Relaxed structures from a DFT study of As on Ga's site at the Ga core of the 30° Shockley partial in GaP (F-43m)

They can include metastable forms and reference structures, such as a clean host or a free molecule. Learned potentials proposed many of the starting structures, and made any amorphous part.

The defect in the perfect supercell (AsGa287P288, charge -1, net moment 1 μB), relaxed in r2SCAN:
576
Lattice="20.0321 -18.8864 0 20.0321 18.8864 0 0 0 15.4207" pbc="T T T"
Ga 20.028 -18.885 0
P 20.03 -16.524 0
Ga 22.255 -15.739 0
P 15.579 -13.377 0
P 22.254 -13.378 0.001
Ga 17.804 -12.591 0
Ga 24.479 -12.591 0.001
P 11.128 -10.228 0
P 17.804 -10.229 0
P 24.476 -10.23 0.003
Ga 13.354 -9.442 0
Ga 20.03 -9.444 0
P 13.354 -7.081 0
P 20.028 -7.083 0
P 26.683 -7.082 0.015
Ga 8.903 -6.293 0
Ga 15.579 -6.294 0
Ga 22.254 -6.295 0
Ga 28.895 -6.261 0.024
P 8.903 -3.932 0
P 15.58 -3.934 0
P 22.258 -3.935 0
P 28.949 -3.912 0.002
Ga 4.45 -3.146 0
Ga 11.129 -3.145 0
Ga 17.807 -3.149 0
Ga 24.487 -3.149 0
P 4.451 -0.786 0
P 11.129 -0.785 0
P 17.808 -0.789 0
P 24.486 -0.787 0
P 31.159 -0.79 0.001
P 37.838 -0.782 -0.001
Ga 6.676 0.002 0
Ga 13.355 0.004 -0.001
Ga 20.034 0 0
P 6.676 2.361 0
P 13.355 2.363 -0.001
P 20.034 2.361 0
P 26.71 2.362 0
P 33.385 2.362 0
Ga 15.582 3.148 -0.001
Ga 22.26 3.148 0
Ga 28.937 3.149 -0.001
Ga 35.609 3.147 -0.001
Ga 8.903 3.15 0.001
P 8.902 5.508 -0.001
P 15.582 5.504 0
P 22.259 5.509 -0.001
P 28.935 5.511 0
Ga 11.127 6.309 0.003
Ga 17.805 6.298 0
Ga 24.484 6.297 0
Ga 31.16 6.297 0
P 17.808 8.658 0
P 24.485 8.658 0
Ga 13.376 9.427 0.031
Ga 20.032 9.446 0
Ga 26.709 9.446 0
P 20.037 11.806 0
P 26.711 11.806 0
Ga 15.624 12.625 0.017
Ga 22.259 12.592 0
P 22.258 14.953 0
P 13.458 11.77 0.158
Ga 18.915 -15.74 1.928
P 18.916 -13.378 1.928
P 25.596 -13.376 1.927
Ga 14.466 -12.591 1.927
Ga 21.141 -12.591 1.928
P 14.466 -10.229 1.928
P 21.14 -10.231 1.929
P 27.822 -10.226 1.927
Ga 10.016 -9.441 1.927
Ga 16.691 -9.443 1.928
Ga 23.365 -9.443 1.929
P 10.017 -7.08 1.927
P 16.691 -7.082 1.927
P 23.354 -7.082 1.934
P 30.047 -7.074 1.923
Ga 12.241 -6.293 1.927
Ga 18.917 -6.296 1.927
Ga 25.577 -6.296 1.935
P 5.565 -3.933 1.928
P 12.242 -3.933 1.927
P 18.919 -3.936 1.927
P 25.598 -3.933 1.929
P 32.264 -3.912 1.913
Ga 34.496 -3.154 1.922
Ga 7.79 -3.146 1.928
Ga 14.468 -3.146 1.927
Ga 21.146 -3.148 1.927
Ga 27.83 -3.142 1.922
P 1.113 -0.785 1.927
P 7.79 -0.786 1.928
P 14.468 -0.786 1.927
P 21.146 -0.787 1.927
P 27.822 -0.78 1.93
P 34.496 -0.787 1.924
Ga 3.337 0.001 1.928
Ga 10.016 0.002 1.928
Ga 16.695 -0.001 1.927
Ga 23.374 -0.001 1.926
Ga 30.052 0.001 1.921
Ga 36.719 -0.002 1.926
P 3.338 2.362 1.928
P 10.016 2.361 1.928
P 16.696 2.358 1.927
P 23.372 2.361 1.927
P 30.046 2.365 1.929
P 36.723 2.361 1.927
Ga 12.242 3.15 1.928
Ga 18.921 3.148 1.927
Ga 25.599 3.148 1.927
Ga 32.273 3.148 1.926
Ga 5.564 3.151 1.927
P 12.244 5.507 1.928
P 18.921 5.508 1.927
P 25.597 5.51 1.927
P 32.272 5.511 1.928
Ga 7.791 6.3 1.926
Ga 14.479 6.273 1.942
Ga 21.146 6.297 1.927
Ga 27.823 6.298 1.927
P 21.147 8.657 1.927
P 27.823 8.659 1.927
Ga 10.019 9.448 1.923
Ga 16.696 9.441 1.932
Ga 23.372 9.445 1.927
P 16.72 11.803 1.938
P 23.374 11.806 1.927
Ga 18.936 12.59 1.938
Ga 25.598 12.593 1.927
P 18.919 14.953 1.925
Ga 21.141 15.739 1.927
Ga 32.27 -6.262 1.956
P 14.486 8.618 1.952
Ga 31.165 -3.143 3.848
P 20.03 -16.525 3.855
Ga 22.256 -15.738 3.855
P 15.578 -13.378 3.855
P 22.256 -13.377 3.855
Ga 17.803 -12.591 3.856
Ga 24.483 -12.588 3.855
P 11.128 -10.228 3.855
P 17.802 -10.23 3.856
P 24.482 -10.228 3.855
Ga 13.353 -9.442 3.855
Ga 20.028 -9.443 3.856
Ga 26.71 -9.439 3.854
P 13.352 -7.081 3.855
P 20.024 -7.083 3.858
P 26.706 -7.079 3.855
Ga 8.905 -6.293 3.854
Ga 15.578 -6.295 3.854
Ga 22.248 -6.295 3.86
Ga 28.937 -6.292 3.852
P 8.904 -3.932 3.855
P 15.58 -3.934 3.855
P 22.257 -3.933 3.856
P 28.935 -3.93 3.854
P 35.611 -3.935 3.854
Ga 17.807 -3.15 3.854
Ga 4.451 -3.145 3.855
Ga 11.129 -3.146 3.855
Ga 24.486 -3.147 3.854
P 4.452 -0.784 3.855
P 11.129 -0.786 3.855
P 17.808 -0.791 3.853
P 24.484 -0.785 3.856
P 31.158 -0.781 3.856
P 37.836 -0.787 3.854
Ga 6.677 0.003 3.855
Ga 13.356 0.001 3.855
Ga 20.034 -0.001 3.854
Ga 26.711 0.002 3.855
Ga 33.386 -0.002 3.852
P 6.678 2.364 3.855
P 13.356 2.36 3.856
P 20.034 2.36 3.854
P 26.709 2.365 3.856
P 33.385 2.361 3.855
Ga 15.587 3.136 3.861
Ga 22.26 3.148 3.854
Ga 35.609 3.147 3.855
Ga 8.904 3.152 3.855
Ga 28.935 3.151 3.855
P 8.904 5.512 3.854
P 15.591 5.491 3.865
P 22.26 5.508 3.854
P 28.934 5.513 3.855
Ga 11.132 6.301 3.854
Ga 17.811 6.294 3.857
Ga 24.485 6.297 3.854
Ga 31.16 6.297 3.855
P 11.13 8.661 3.854
P 17.814 8.655 3.858
P 24.486 8.658 3.854
Ga 13.361 9.441 3.854
Ga 20.037 9.443 3.857
Ga 26.711 9.446 3.854
P 13.355 11.803 3.863
P 20.047 11.804 3.862
P 26.713 11.807 3.854
Ga 15.582 12.59 3.852
Ga 22.267 12.593 3.859
P 22.259 14.954 3.855
Ga 17.803 15.736 3.854
Ga 20.028 18.886 3.855
Ga 18.916 -15.74 5.783
P 18.917 -13.378 5.783
P 25.597 -13.375 5.783
Ga 14.465 -12.591 5.783
Ga 21.143 -12.591 5.783
P 14.464 -10.229 5.783
P 21.143 -10.23 5.783
P 27.823 -10.226 5.783
Ga 10.016 -9.441 5.783
Ga 16.689 -9.443 5.783
Ga 23.37 -9.441 5.783
P 10.016 -7.08 5.783
P 16.687 -7.082 5.783
P 23.367 -7.081 5.783
P 30.047 -7.078 5.783
Ga 12.241 -6.294 5.783
Ga 18.911 -6.295 5.783
Ga 25.597 -6.294 5.783
Ga 32.279 -6.297 5.783
P 5.566 -3.932 5.783
P 12.242 -3.934 5.783
P 18.918 -3.935 5.783
P 25.596 -3.932 5.783
P 32.27 -3.933 5.783
Ga 34.497 -3.152 5.783
Ga 7.791 -3.144 5.783
Ga 14.468 -3.148 5.783
Ga 21.145 -3.147 5.783
Ga 27.826 -3.147 5.783
P 1.112 -0.786 5.783
P 7.791 -0.784 5.783
P 14.469 -0.788 5.783
P 21.145 -0.786 5.783
P 27.822 -0.784 5.783
P 34.497 -0.788 5.783
Ga 3.337 0.001 5.783
Ga 10.017 0.004 5.783
Ga 16.698 -0.009 5.783
Ga 23.372 0.001 5.783
Ga 30.048 0.003 5.783
Ga 36.722 -0.003 5.783
P 16.701 2.346 5.783
P 3.338 2.362 5.783
P 10.017 2.364 5.783
P 23.371 2.362 5.783
P 30.045 2.366 5.783
P 36.723 2.36 5.783
Ga 18.923 3.145 5.783
Ga 32.273 3.147 5.783
Ga 5.564 3.151 5.783
Ga 12.244 3.151 5.783
Ga 25.597 3.15 5.783
P 12.243 5.511 5.783
P 18.925 5.505 5.783
P 25.597 5.512 5.783
P 32.272 5.51 5.783
Ga 7.792 6.3 5.783
Ga 14.472 6.294 5.783
Ga 21.15 6.295 5.783
Ga 27.822 6.299 5.783
P 14.471 8.655 5.783
P 21.153 8.655 5.783
P 27.822 8.66 5.783
Ga 10.02 9.449 5.783
Ga 16.696 9.444 5.783
Ga 23.376 9.444 5.783
P 16.696 11.804 5.783
P 23.383 11.805 5.783
Ga 18.921 12.591 5.783
Ga 25.604 12.594 5.783
P 18.919 14.952 5.783
Ga 21.143 15.739 5.783
P 20.03 -16.525 7.71
Ga 22.256 -15.738 7.71
P 15.578 -13.378 7.71
P 22.256 -13.377 7.71
Ga 17.803 -12.591 7.71
Ga 24.483 -12.588 7.711
P 11.128 -10.228 7.71
P 17.802 -10.23 7.71
P 24.482 -10.228 7.71
Ga 13.353 -9.442 7.711
Ga 20.028 -9.443 7.709
Ga 26.71 -9.439 7.712
P 13.352 -7.081 7.711
P 20.024 -7.083 7.708
P 26.706 -7.079 7.71
Ga 8.905 -6.293 7.711
Ga 15.578 -6.295 7.711
Ga 22.248 -6.295 7.706
Ga 28.937 -6.292 7.713
P 8.904 -3.932 7.71
P 15.58 -3.934 7.711
P 22.257 -3.933 7.71
P 28.935 -3.93 7.712
P 35.611 -3.935 7.711
Ga 17.807 -3.15 7.712
Ga 4.451 -3.145 7.71
Ga 11.129 -3.146 7.71
Ga 24.486 -3.147 7.711
Ga 31.164 -3.143 7.718
P 4.452 -0.784 7.71
P 11.129 -0.786 7.71
P 17.808 -0.791 7.712
P 24.484 -0.785 7.71
P 31.158 -0.781 7.71
P 37.836 -0.787 7.711
Ga 6.677 0.003 7.71
Ga 13.356 0.001 7.71
Ga 20.034 -0.001 7.711
Ga 26.711 0.002 7.71
Ga 33.386 -0.002 7.713
P 6.678 2.364 7.71
P 13.356 2.36 7.71
P 20.034 2.36 7.712
P 26.709 2.365 7.71
P 33.385 2.361 7.71
Ga 15.586 3.136 7.705
Ga 22.26 3.148 7.711
Ga 35.609 3.147 7.711
Ga 8.904 3.152 7.711
Ga 28.935 3.151 7.711
P 8.904 5.512 7.711
P 15.59 5.491 7.7
P 22.26 5.508 7.712
P 28.934 5.513 7.71
Ga 11.132 6.301 7.712
Ga 17.811 6.294 7.708
Ga 24.485 6.297 7.711
Ga 31.16 6.297 7.71
P 11.13 8.661 7.712
P 17.814 8.655 7.708
P 24.486 8.658 7.711
Ga 13.361 9.441 7.712
Ga 20.037 9.443 7.708
Ga 26.711 9.446 7.711
P 13.355 11.803 7.702
P 20.047 11.804 7.703
P 26.713 11.807 7.712
Ga 15.582 12.59 7.713
Ga 22.267 12.593 7.707
P 22.259 14.954 7.71
Ga 17.803 15.736 7.712
Ga 20.028 18.886 7.711
Ga 18.915 -15.74 9.638
P 18.916 -13.378 9.637
P 25.596 -13.376 9.638
Ga 14.466 -12.591 9.638
Ga 21.141 -12.591 9.637
P 14.466 -10.229 9.638
P 21.139 -10.231 9.636
P 27.822 -10.226 9.639
Ga 10.016 -9.441 9.638
Ga 16.691 -9.443 9.638
Ga 23.365 -9.443 9.636
P 10.017 -7.08 9.639
P 16.691 -7.082 9.638
P 23.354 -7.082 9.632
P 30.047 -7.074 9.642
Ga 12.241 -6.293 9.639
Ga 18.917 -6.296 9.638
Ga 25.577 -6.295 9.63
Ga 32.27 -6.262 9.61
P 5.565 -3.933 9.638
P 12.242 -3.933 9.638
P 18.919 -3.936 9.639
P 25.598 -3.933 9.637
Ga 34.496 -3.153 9.643
Ga 7.79 -3.146 9.638
Ga 14.468 -3.146 9.639
Ga 21.146 -3.148 9.638
Ga 27.829 -3.142 9.644
P 1.113 -0.785 9.638
P 7.79 -0.786 9.638
P 14.468 -0.786 9.639
P 21.146 -0.787 9.639
P 27.822 -0.78 9.636
P 34.496 -0.787 9.641
Ga 3.337 0.001 9.638
Ga 10.016 0.002 9.637
Ga 16.695 -0.001 9.639
Ga 23.374 -0.001 9.639
Ga 30.052 0.001 9.645
Ga 36.719 -0.002 9.639
P 3.338 2.362 9.638
P 10.016 2.361 9.637
P 16.696 2.358 9.639
P 23.372 2.361 9.639
P 30.046 2.365 9.636
P 36.723 2.361 9.638
Ga 18.921 3.148 9.638
Ga 25.599 3.148 9.639
Ga 32.273 3.148 9.639
Ga 5.564 3.151 9.638
Ga 12.242 3.15 9.638
P 12.244 5.507 9.638
P 18.921 5.508 9.639
P 25.597 5.51 9.639
P 32.272 5.511 9.637
Ga 7.791 6.3 9.64
Ga 14.479 6.273 9.623
Ga 21.146 6.297 9.638
Ga 27.823 6.298 9.639
P 14.486 8.619 9.614
P 21.147 8.657 9.638
P 27.823 8.659 9.639
Ga 10.019 9.448 9.642
Ga 16.696 9.441 9.633
Ga 23.372 9.445 9.638
P 16.72 11.803 9.627
P 23.374 11.806 9.638
Ga 18.936 12.59 9.627
Ga 25.598 12.593 9.638
P 18.919 14.953 9.64
Ga 21.142 15.739 9.638
P 32.264 -3.912 9.652
P 13.458 11.77 11.409
Ga 28.895 -6.261 11.541
Ga 13.376 9.428 11.534
Ga 15.624 12.625 11.549
Ga 20.028 -18.885 11.566
P 20.03 -16.524 11.565
Ga 22.255 -15.739 11.565
P 15.579 -13.376 11.565
P 22.254 -13.378 11.565
Ga 17.804 -12.591 11.566
Ga 24.479 -12.591 11.565
P 11.128 -10.228 11.566
P 17.804 -10.229 11.565
P 24.476 -10.23 11.563
Ga 13.354 -9.442 11.566
Ga 20.03 -9.443 11.566
Ga 26.704 -9.444 11.567
P 13.354 -7.081 11.566
P 20.028 -7.083 11.566
P 26.683 -7.082 11.55
Ga 8.903 -6.293 11.566
Ga 15.579 -6.294 11.566
Ga 22.254 -6.295 11.566
P 8.903 -3.932 11.566
P 15.58 -3.934 11.566
P 22.258 -3.935 11.565
P 28.949 -3.911 11.563
P 35.606 -3.912 11.58
Ga 4.45 -3.146 11.565
Ga 11.129 -3.145 11.566
Ga 17.807 -3.149 11.566
Ga 24.487 -3.149 11.565
P 4.451 -0.786 11.565
P 11.129 -0.785 11.566
P 17.808 -0.789 11.566
P 24.486 -0.787 11.566
P 31.159 -0.79 11.564
P 37.838 -0.782 11.566
Ga 6.676 0.002 11.565
Ga 13.355 0.004 11.566
Ga 20.034 0 11.566
Ga 26.714 -0.001 11.568
Ga 33.38 -0.003 11.574
P 6.676 2.361 11.566
P 13.355 2.363 11.567
P 20.034 2.361 11.566
P 26.71 2.362 11.566
P 33.385 2.362 11.565
Ga 15.582 3.148 11.566
Ga 22.26 3.148 11.566
Ga 28.937 3.149 11.566
Ga 35.609 3.147 11.566
Ga 8.903 3.151 11.565
P 8.902 5.508 11.566
P 15.582 5.504 11.565
P 22.259 5.509 11.566
P 28.935 5.511 11.566
Ga 11.128 6.309 11.562
Ga 17.805 6.298 11.565
Ga 24.484 6.297 11.566
Ga 31.16 6.297 11.566
P 11.13 8.666 11.567
P 17.808 8.658 11.565
P 24.485 8.658 11.566
Ga 20.032 9.446 11.565
Ga 26.709 9.446 11.566
P 20.037 11.806 11.565
P 26.711 11.806 11.566
Ga 22.259 12.592 11.566
P 22.258 14.953 11.566
Ga 17.796 15.744 11.568
Ga 31.209 -3.162 11.651
Ga 18.916 -15.737 13.493
P 18.918 -13.376 13.493
P 25.581 -13.393 13.493
Ga 14.466 -12.59 13.493
Ga 21.143 -12.59 13.493
P 27.79 -10.265 13.493
P 14.466 -10.229 13.493
P 21.142 -10.23 13.493
Ga 30.01 -9.453 13.493
Ga 10.016 -9.441 13.493
Ga 16.692 -9.443 13.493
Ga 23.369 -9.442 13.493
As 32.271 -7.23 13.493
P 10.016 -7.08 13.493
P 16.691 -7.082 13.493
P 23.366 -7.082 13.493
P 29.841 -7.113 13.493
Ga 12.241 -6.293 13.493
Ga 18.917 -6.296 13.493
Ga 25.596 -6.295 13.493
P 32.273 -4.097 13.493
P 5.565 -3.932 13.493
P 12.242 -3.933 13.493
P 18.919 -3.935 13.493
P 25.597 -3.934 13.493
Ga 27.829 -3.152 13.493
Ga 34.399 -3.163 13.493
Ga 7.79 -3.145 13.493
Ga 14.468 -3.146 13.493
Ga 21.147 -3.148 13.493
P 1.11 -0.788 13.493
P 7.791 -0.784 13.493
P 14.468 -0.786 13.493
P 21.146 -0.787 13.493
P 27.826 -0.786 13.493
P 34.5 -0.791 13.493
Ga 3.333 -0.004 13.493
Ga 10.017 0.004 13.493
Ga 16.695 -0.001 13.493
Ga 23.374 -0.001 13.493
Ga 30.058 -0.001 13.493
Ga 36.715 0 13.493
P 3.332 2.355 13.493
P 10.017 2.364 13.493
P 16.695 2.358 13.493
P 23.372 2.361 13.493
P 30.047 2.363 13.493
P 36.725 2.364 13.493
Ga 5.556 3.139 13.493
Ga 18.92 3.149 13.493
Ga 25.599 3.148 13.493
Ga 32.273 3.148 13.493
Ga 12.242 3.159 13.493
P 12.242 5.518 13.493
P 18.92 5.509 13.493
P 25.597 5.51 13.493
P 32.273 5.511 13.493
Ga 7.771 6.276 13.493
Ga 14.473 6.305 13.493
Ga 21.145 6.297 13.493
Ga 27.823 6.297 13.493
P 14.469 8.662 13.493
P 21.146 8.658 13.493
P 27.822 8.659 13.493
Ga 16.69 9.446 13.493
Ga 23.37 9.445 13.493
P 16.697 11.81 13.493
P 23.374 11.806 13.493
Ga 18.919 12.593 13.493
Ga 25.597 12.593 13.493
P 18.917 14.954 13.493
Ga 21.14 15.738 13.493
Ga 31.21 -3.162 15.334
Ga 26.704 -9.444 15.419
P 35.606 -3.912 15.406
Ga 26.714 -0.001 15.418
Ga 33.38 -0.003 15.412
P 11.13 8.666 15.419
Ga 17.796 15.744 15.418
